Calculated properties

Formula, Symmetry, System, Theory, Remark, Result
ordered Ba0.5Sr0.5ZrO3, No. 38, "+1% strain along [001], no Poisson relaxation", HSE06@PBE, -, calculated smallest direct gap 5.447 eV
Nb4VN5, No. 12, -, HSE06, not the ground state, largest spin moment on one atom 1.734 μB
NiPb3P4, No. 121, -, LDA, -, volume 24.6 Å³ per atom
K2TlScBr6, No. 225, at 2 GPa, HSE06, -, calculated smallest direct gap 3.422 eV